First-principles data

| formula | space group | case | functional | remark | result |
|---|---|---|---|---|---|
| 4H-SiC | P63mc | Al on Si's site next to a vacancy of Si, on the hexagonal site of Si and the quasi-cubic site of Si, net spin 2 μB at charge -1 and 3 μB at charge -2 | r2SCAN | the same atoms are lower as another defect; the spin is unsure; may be a broken-symmetry spin state; the pair isn't bound at some charges; such energies were too low in their lab check | vertical optical emission energy, conduction band to defect, charge -1 before capture 1.09 eV; vertical optical transition energy for electron ionization at q = -2 1.52 eV; vertical emission energy for radiative hole capture at charge state -2 1.09 eV; vertical hole photoionization energy of the defect in charge state -1 1.52 eV |
| fluorite calcium fluoride | - | V_{F}, total spin moment of 1 μB in the 0 charge state and 0 μB in the -1 charge state | DD-r2SCAN | - | acceptor level (0/-1) above E_v 11.06 eV; acceptor level (0/-1) below E_c 1.71 eV |
| diamond cubic Si | Fd-3m | Bi on Si's site next to a vacancy of Si, in its lowest form at each charge | DD-r2SCAN | the spin is unsure | defect relaxation volume in charge state -1 at E_F = E_VBM -1.0 Å^3; defect relaxation volume in charge state -1 at E_F = E_CBM 1.7 Å^3; formation energy shift per percent of tensile biaxial (001) strain, q = -1, at E_F = E_V 8 meV/%; lowest slope of formation energy vs. tensile strain among defect orientations, uniaxial stress along [110], charge -1, Fermi level at the valence band maximum 1 meV/%; maximum strain derivative of the defect formation energy over orientations, uniaxial tension along [110], charge state -1, Fermi level at the VBM 7 meV/% |
| corundum (aluminum oxide) | - | F_{O}–Cl_{O} complex, q = -2 | r2SCAN | such values missed their lab check | initial-state O 1s BE shift vs. pristine bulk (one atom, 2.1 Å from defect center) -1.10 eV; initial-state O 1s BE shift vs. pristine bulk (one atom at 2.7 Å from the defect center, lower-valued of 2 distinct environments there) -1.96 eV; initial-state ΔE_B(O 1s) w.r.t. perfect crystal (one atom at r = 2.7 Å from defect center, higher-valued of 2 site types at this r) -0.59 eV; initial-state O 1s core-level binding energy shift relative to pristine bulk for an atom 2.9 Å from the defect center (3rd highest value among 3 inequivalent site types at that distance) -1.64 eV; O 1s BE shift vs. defect-free bulk in the initial-state approximation (single atom 2.9 Å from the defect centre, 2nd highest in value of 3 environments at this distance) -1.52 eV; initial-state O 1s BE shift vs. pristine bulk (one atom at 2.9 Å from the defect center, highest-valued of 3 distinct environments there) -0.54 eV |
| wurtzite AlN | P63mc | Li on Al's site, net spin 2 μB at charge 0 and 1 μB at charge -1 | HISS | such barriers missed their lab check, and real ones can be far lower | Marcus barrier height for hole trapping at the defect with charge -1 0.09 eV |
| Si-Si bond oxidation of SiH₃-SiH₃ (silicon cluster model) by H₂O₂ in aqueous solution | - | single-step oxidation, etchant concentration 1 mol L⁻¹, no added explicit H2O | r2SCAN-D4/SMD//B3LYP-D4 | this method missed its lab check; the change with temperature is unreliable; another saddle is lower in this method | log10 of the Eyring rate constant per bond (s⁻¹) at 80 °C and 1 M etchant -10.7 |
| SiH(NMe2)3 adsorbed on fluorinated bixbyite In2O3(111), with 3.4 bridging F per nm² | - | molecular adsorption, coverage 0.56 nm⁻² | r2SCAN+rVV10 | at best metastable, as a reacted form is lower in r2SCAN+rVV10; a bond of the surface opens | adsorbate charge state from Bader charge analysis (net charge, electron gain negative) 0.31 e; vacuum energy level shift on adsorption -0.63 eV |
| breaking of the Ti-O bond by aqueous F⁻ in titanium silicate modeled as the cluster Ti(OSiH₃)₂(OH)-OSiH₃ | - | 3 additional explicit H₂O, etchant at 1 mol L⁻¹, path starting with binding of the new group at the metal center | LC-ωPBE-D3(BJ)/SMD//B3LYP-D4 | this method missed its lab check; the vibrations don't confirm a saddle; includes the metal's uptake of water; the metal may hold too few waters; forms with a further bridge, which can be much lower, were left out | free energy at 25 °C of the third activated complex (cleavage of the Ti-O bond) with the separated reactants taken as zero 24.8 kJ mol⁻¹ |
| o-hafnia | Pca2₁ | Sr_{Hf}, total spin moment of 1 μB in the +1 charge state and 0 μB in the 0 charge state | HSE06 | the same atoms are lower as another defect; such values missed their lab check | 1D effective phonon energy ħΩ, charge +1, +1/0 CCD 28 meV; relaxation energy in charge state 0, from the equilibrium geometry of charge state +1 1.46 eV; Huang–Rhys factor S for relaxation in charge state 0 from the geometry of charge state +1 43; 1D effective phonon energy ħΩ, charge 0, +1/0 CCD 30 meV; FWHM at 0 K of the luminescence from electron capture by a centre of charge +1 0.60 eV |
| I-doped wurtzite CdS (P6₃mc) with 6.25% of the S sites replaced by I (1.2×10²¹ cm⁻³) | - | periodically repeated neutral impurity, at the pure host's r2SCAN+rVV10 lattice constants, SOC not included | r2SCAN | the same calculation in HSE06 missed its lab check | electron optical mass parallel to c for the rigid-band host at equal carrier concentration 0.487 m_e; m*_opt ⊥ c (undoped host, rigid bands, same n) 0.519 m_e |
| O₂* → 2 O* on MeCp-precovered Ir(211) (1.6 MeCp nm⁻²) | - | periodic surface cell of 1.82 square nanometres | harmonic transition-state theory on RPBE//rev-vdW-DF2 | any barrier to entering the layer is left out; no saddle was found on the path | log10 of the reactive sticking probability at 300 °C, assuming no blocking by the layer 0.0 |
| dangling bond on a Ge atom bonded to three Ge, with added OH, near the interface of HfO₂ on Ge(001) | - | 0.4 Å inside the Ge from interface 1, where its top (001) surface meets HfO₂ | HSE06 | one site in one model; the passivant also bonds to other atoms | total spin magnetic moment (q = 0) 0.00 μB |
| amorphous In-Ga mixed oxide with a molar In-to-Ga ratio of 1:2 | - | O atom (bonded to 1 In and 2 Ga at 1.83 to 2.08 Å), quenched sample no. 4, free of defects | LAK on r2SCAN geometries | such values missed their lab check; a learned potential made the glass | ¹⁷O quadrupole coupling C_Q (eQV_zz/h) 5.31 MHz |
| molecular O₂ interstitial defect in amorphous GaZnO (Ga/Zn = 1/2) | - | at a site beside a void where it rests at charge 0 as a triplet O₂ molecule, O–Zn bonds of 2.46 Å and 2.36 Å, Fermi level at the conduction band minimum, against O₂ gas | HSE06 (relaxed in HSE06) | a learned potential made the glass; not checked against measurements, and a related check on crystals missed; without dispersion; one site in one model | defect formation energy, q = 0 0.76 eV; defect formation energy, q = -1 -0.43 eV; defect formation energy, q = -2 -1.10 eV |
| hexagonal lanthana | P-3m1 | Sr_{La}–Si_{La} complex, charge +1, spin 1/2, about C1 symmetry, nucleus: Sr with 6 O at 2.40 to 2.78 Å, part of the defect, 5.51 Å from the atom with the most spin | DD-PBE0 on HSE06 geometries | a lower, rearranged state exists | ⁸⁷Sr quadrupolar coupling constant C_Q 82.3 MHz; N↑ − N↓ in the atom's Voronoi cell 0.000 electrons |
| bare TiN(100) | - | Si atom (bonded to 3 H, and to 2 Ti of the surface) of intact adsorbed SiH3, coverage 0.86 per nm² | PBEsol ΔSCF on r2SCAN+rVV10 geometries | its lab check passed, but had no case like this | Si 2p3/2 core-level binding energy (CLBE, Fermi-level reference, aligned to one measured peak) 99.80 eV |
| wurtzite zinc(II) oxide | P6₃mc | Au_{Zn}, defect charge +1, Au in a relaxed off-site position, scattering by free carriers excluded, 1e20 defects per cm³, at 300 K within the RTA | HSE06 (partly with r2SCAN force constants) + T-matrix and Boltzmann transport | the same calculation in r2SCAN missed its lab check on dopants that give free carriers; the defect's scattering is probably a little low | phonon frequency at 50% cumulative lattice thermal conductivity 1.8 THz; phonon mean free path at 50% cumulative thermal conductivity 55 nm |
| non-crystalline In–Ga–Zn oxide with [In]:[Ga]:[Zn] = 1:3:6 | - | H atom (of a hydroxyl; nearest O at 0.984 and 1.87 Å; its O has Ga at 1.92 Å (which has 3 O), Zn at 2.09 Å (4 O), Zn at 2.11 Å (4 O)) at an O vacancy holding two H (charge +2; as one H on metal and a hydroxyl; the missing O was bonded to 1 Ga and 3 Zn; nearest metals Ga at 1.6 Å, Zn at 2.1 Å, Zn at 2.1 Å, Zn at 2.6 Å and In at 3.4 Å) | r2SCAN | such values missed their lab check, which had only other elements; a learned potential made the glass | ²H quadrupole coupling C_Q (eQV_zz/h) 0.241 MHz; electric-field-gradient (EFG) asymmetry η 0.05 |
| initially clean Ru(10-10) after adsorption of 13.1 F atoms per nm² | - | reaction HF(g) → F(surface) + 1/2 H2(g), in-plane supercell area: 0.92 nm2 | RPBE//r2SCAN+rVV10 | r2SCAN+rVV10 missed its lab check; r2SCAN+rVV10's magnetism here may be an artefact | average reaction energy from zero to this coverage 0.11 eV |
| a-InGaZnO₄ slab with a surface OH concentration of 6.9 per nm² | - | reaction O-H* + Zr(NMe2)4 → O-Zr(NMe2)3* + HNMe2 (first ligand exchange), computational cell spanning 1.16 nm^2 | r2SCAN+rVV10 | this method missed its lab check on barriers; no saddle was found; one patch of a glass that a learned potential made; the barrier from the intact adsorbed state is unknown; the path ends above the lowest product, and the step's own rise may be far lower | overall ΔE‡ including the desorption step (greatest rise from any state to any that follows it) 1.15 eV |
| TS1 for Al–N cleavage by H₃PO₄ in the AlN cluster model Al(OH)F(H₂O)-NHAl(OH)₂(H₂O) in aqueous solution | - | 3 further explicit waters, etchant at 1 mol/L, a path on which the metal first binds the new group; at this point: Al-O forms | B3LYP-D4/C-PCM | - | r(Al–N_leaving) 1.908 Å; magnitude of the unstable-mode frequency 80 cm-1; length of the partially formed Al-O bond 2.554 Å; angle between the incoming and leaving groups at the reaction center 81 ° |
| Si₀.₅Ge₀.₅(100)-(2×1):H surface with one H bonded to each dimer atom | - | recoil ejection of SiH from the surface, kick 50° from the outward normal at a random open azimuth to the group SiH as a whole, which has 3 Si-Ge bonds to the surface and whose Si lies 1.47 Å below the highest atom, 1.22 nm² cell at 0 K, one trajectory after a recoil of 8.626 eV, the departing fragment being the kicked atoms with any ligands that hung on them, less any that have broken away | r2SCAN molecular dynamics | - | retarding force on the leaving fragment at 10.83 fs 1.85 eV/Å; retarding force on the leaving fragment at 23.6 fs 2.38 eV/Å; retarding force on the leaving fragment at 40.92 fs 1.44 eV/Å; retarding force on the leaving fragment at 62.96 fs -0.35 eV/Å; retarding force on the leaving fragment at 86.08 fs 0.90 eV/Å; retarding force on the leaving fragment at 110.96 fs 1.03 eV/Å |
| orthorhombic disilicon dinitride oxide (Si₂N₂O) | Cmc2₁ | F_{O}–B_{Si} complex, charge -1, spin 1/2, about C1 symmetry, nucleus: N with 3 Si at 1.69 to 1.91 Å, 1.91 Å from the atom with the most spin | r2SCAN on HSE06 geometries | this charge is never the stable one | ¹⁴N quadrupole coupling constant e²qQ/h -2.01 MHz; N↑ − N↓ in the atom's Voronoi cell 0.117 electrons |
| an SnS-type monolayer of PbSnSeTe (Sn and Se above, Pb and Te below) | - | relaxed from a polar start | r2SCAN+rVV10 | not checked against measurements; another form is lower than the polar one | armchair-direction cell parameter 4.680 Å; lattice parameter (zigzag) 4.395 Å; out-of-plane distance Δz between the two surface atomic planes 2.90 Å; cation off-centering along the armchair direction 0.322 Å; in-plane electric polarisation (P_2D) 235 pC/m; out-of-plane electrostatic potential difference Δφ, vacuum above minus below -0.402 V |
| amorphous In-Zn mixed oxide with a molar In-to-Zn ratio of 5:1 | - | O atom (bonded to 3 In; 3.74 Å from the defect) at an O vacancy (charge +2; the missing O was bonded to 1 In and 2 Zn; nearest metals Zn at 2.0 Å, Zn at 2.1 Å, In at 2.3 Å, Zn at 3.2 Å and In at 3.6 Å) | r2SCAN | not checked against measurements; a learned potential made the glass; without the cell's charged background, about 0.2 eV higher per unit of positive charge; with the core hole its sign may differ | initial-state O 1s core-level shift (CLS) from the mean O binding energy in the defect-free film -0.15 eV; initial-state contribution to the O 1s binding energy shift, referenced to the same atom with no defect present 0.30 eV |
| Hf₀.₂₅Zr₀.₇₅O₂ in the tetragonal P42/nmc structure with Ca replacing 6.25% of the cations, charge-balanced by vacancies on 3.12% of the O sites | - | no applied stress, one SQS realization with cell contents Zr₂₃Hf₇Ca₂O₆₂ | r2SCAN+rVV10 | the tetragonal cell is distorted, and is tetragonal only on average | ECN(Ca) 6.7; mean bond length of calcium atoms 2.358 Å; ECN(Zr) 6.7; mean bond length of zirconium atoms 2.152 Å; ECN(Hf) 6.6; mean bond length of hafnium atoms 2.127 Å |
| Si₃₀C₁₀O₅₅H₃₀ supercell representing OSG (SiCOH) with 1 terminal methyl per 3 Si | - | reaction Si-CH3 + CH3OH → Si-OCH3 + CH4 of one molecule with one Si-CH3 bond, typical single bond (1.83 Å), attacked Si coordinated by O (1.61, 1.62, 1.64 Å) and C (1.83 Å), leaving C with 3 H and 1 Si neighbours at 110°, 111° and 112° to the bond | r2SCAN+rVV10 | this method missed its lab check on reaction energies; the glass is a bond-switching model | E_products − E_reactants (free molecule and empty glass as reactants, byproduct removed to the gas phase) -1.27 eV |
| wurtzite gallium(III) nitride | - | V_{Ga}–Si_{Ga} complex, charge 0, C1 symmetry, local vibrational mode: the 4th highest of 7 | r2SCAN | the ground state's spin is unsure; may lie within the host's longitudinal optical band | fraction of the mode's kinetic energy on an N atom 1.80 Å from the defect's Si (larger fraction of 2 such atoms) 0.23; fraction of the mode's kinetic energy localized on the defect's Si atom 0.17; fractional contribution to the mode's kinetic energy from the smaller contributor of 2 nitrogen atoms 1.80 Å from the defect's silicon 0.16; fraction of the mode's kinetic energy on a nearby N atom (larger contribution of 2 such atoms) 0.03; modal KE fraction (nearby N, lower value of 2) 0.03 |
| the gas-phase dissociative ionization e⁻ + S(OH)(OtBu) → S(OtBu)⁺ (as loosely held pieces) + OH + 2 e⁻ | - | - | r2SCAN-D4//ωB97X-D3(BJ) | not checked against measurements | thermochemical onset at 0 K 10.61 eV |
| As₂Se₃ glass | - | reaction Se-Se + HF → Se-F + H-Se of one molecule with one Se-Se bond, d(Se–Se) = 2.37 Å for a single typical bond, attacked Se: 1 Se, 1 As, leaving Se: 1 Se, 1 As, 90° to the bond | r2SCAN+rVV10 | this method missed its lab check on reaction energies; a learned potential made the glass | energy of reaction from the separated gas molecule and glass, negative when energetically favored 1.37 eV |
| copper (Cu) | Fm-3m | periodically ordered alloy containing 1 Sb_Cu per 16 Cu lattice sites, charge-neutral Cu₁₅Sb supercell (Im-3m) under uniaxial tensile stress along [110] | r2SCAN | - | true tensile stress at 1% strain 1.14 GPa; true tensile stress at 2.5% strain 2.46 GPa; true tensile stress at 5% strain 3.65 GPa; true tensile stress at 6.2% strain 3.95 GPa; true tensile stress at 7.5% strain 4.02 GPa; true tensile stress at 8.1% strain 3.98 GPa |
| substitutional Ti at the Zr site in an amorphous ZrO₂ stack between TiN(001) electrodes with 5.2 extra O/nm² | - | interface 1, 2.3 Å from the electrode's outermost plane, site bonded to 1 N and 6 O, 8.6×10¹³ /cm² | PBEsol | one site in one model; includes a wider rearrangement of the stack; only its sign was checked against measurements | electron barrier shift (positive for an increase in effective work function) 0.02 eV |